First-principles data

We ran r2SCAN on La2PtCuGe2 (P-6m2) and found that its interband ε2 (0.5 eV) is 37, its interband ε2 (0.75 eV) is 41, its interband ε2 (1 eV) is 43, its interband ε2 (1.25 eV) is 29, its interband ε2 (1.5 eV) is 18 and its interband ε2 (2 eV) is 9.0.

We ran r2SCAN on Y₃Cu₂Ga (P3̄m1) and found that its interband ε2 (0.5 eV) is 82, its interband ε2 (0.75 eV) is 38, its interband ε2 (1 eV) is 20, its interband ε2 (1.25 eV) is 16, its interband ε2 (1.5 eV) is 15 and its interband ε2 (2 eV) is 13.

We ran r2SCAN on V₃Cu₂N (P4₁32) and found that its interband ε2 (0.5 eV) is 72, its interband ε2 (0.75 eV) is 50, its interband ε2 (1 eV) is 40, its interband ε2 (1.25 eV) is 37, its interband ε2 (1.5 eV) is 31 and its interband ε2 (2 eV) is 30.

We ran r2SCAN on HfTa₂Cr₈Al (P3m1) and found that its interband ε2 (0.5 eV) is 69, its interband ε2 (0.75 eV) is 55, its interband ε2 (1 eV) is 56, its interband ε2 (1.25 eV) is 44, its interband ε2 (1.5 eV) is 41 and its interband ε2 (2 eV) is 36.

When Sc₄BSeS₂ (I4̄m2) is calculated with r2SCAN, the interband ε2 (3 eV) is 6.5 and the interband ε2 (5 eV) is 7.4.

We ran r2SCAN on Pt₅Zn₄In (P4/mmm) and found that its interband ε2 (3 eV) is 12 and its interband ε2 (5 eV) is 6.8.

We ran r2SCAN on Mg₂Pt₃In (Cmmm) and found that its interband ε2 (3 eV) is 11 and its interband ε2 (5 eV) is 6.2.

When V2W3Mo2 (C2/m) is calculated with r2SCAN, the interband ε2 (3 eV) is 21 and the interband ε2 (5 eV) is 22.

We ran r2SCAN+rVV10 on La₄GaAsSe₂ (P2/m) and found that its interband ε2 (3 eV) is 5.7 and its interband ε2 (5 eV) is 7.2.

We ran r2SCAN+U on Sr₃Fe₂GeO₉ (P3̄m1) and found that its interband ε2 (0.5 eV) is 7.6, its interband ε2 (0.75 eV) is 7.4, its interband ε2 (1 eV) is 7.4, its interband ε2 (1.25 eV) is 9.8, its interband ε2 (1.5 eV) is 8.5 and its interband ε2 (2 eV) is 3.0.

We ran r2SCAN on Sc₃Ru₂Ga (P4/mmm) and found that its interband ε2 (3 eV) is 14 and its interband ε2 (5 eV) is 12.

We ran r2SCAN on TbNi₄As₂ (P4₂/mnm) and found that its interband ε2 (3 eV) is 9.6 and its interband ε2 (5 eV) is 9.0.

When gallium (Cmcm) is calculated with r2SCAN, the interband ε2 (0.5 eV) is 20, the interband ε2 (0.75 eV) is 33, the interband ε2 (1 eV) is 56, the interband ε2 (1.25 eV) is 41, the interband ε2 (1.5 eV) is 40 and the interband ε2 (2 eV) is 44.

When MgNiSi (Pnma) is calculated with r2SCAN, the interband ε2 (3 eV) is 9.9 and the interband ε2 (5 eV) is 7.2.

When Ba3Mg7Ga4 (C2/m) is calculated with r2SCAN, the interband ε2 (3 eV) is 11 and the interband ε2 (5 eV) is 3.2.

We ran r2SCAN+U on Ba₄CrNb₃O₁₂ (Im3̄m) and found that its interband ε2 (0.5 eV) is 1.2, its interband ε2 (0.75 eV) is 14, its interband ε2 (1 eV) is 5.7, its interband ε2 (1.25 eV) is 2.0, its interband ε2 (1.5 eV) is 0.91 and its interband ε2 (2 eV) is 0.20.

When HfPt₉In₂ (P4/mmm) is calculated with r2SCAN, the interband ε2 (3 eV) is 16 and the interband ε2 (5 eV) is 8.4.

We ran r2SCAN on MgPd8Al2 (Immm) and found that its interband ε2 (3 eV) is 11 and its interband ε2 (5 eV) is 4.6.

We ran r2SCAN on Ca₂MgNi₃Ge₄ (P4̄m2) and found that its interband ε2 (0.5 eV) is 74, its interband ε2 (0.75 eV) is 39, its interband ε2 (1 eV) is 25, its interband ε2 (1.25 eV) is 21, its interband ε2 (1.5 eV) is 17 and its interband ε2 (2 eV) is 11.

We ran r2SCAN on BaAg₈As₄ (I4/m) and found that its interband ε2 (3 eV) is 13 and its interband ε2 (5 eV) is 7.9.

We ran r2SCAN on Ba₃Sn₈Bi (P3m1) and found that its interband ε2 (3 eV) is 13 and its interband ε2 (5 eV) is 4.5.

When La₂Ru (C2/m) is calculated with r2SCAN+rVV10, the interband ε2 (3 eV) is 16 and the interband ε2 (5 eV) is 6.6.

When Y₃RhIr₂Sn₃ (P6̄2m) is calculated with r2SCAN, the interband ε2 (3 eV) is 18 and the interband ε2 (5 eV) is 10.

When CaPd₂Cu₃ (P6/mmm) is calculated with r2SCAN, the interband ε2 (0.5 eV) is 43, the interband ε2 (0.75 eV) is 35, the interband ε2 (1 eV) is 30, the interband ε2 (1.25 eV) is 25, the interband ε2 (1.5 eV) is 18 and the interband ε2 (2 eV) is 12.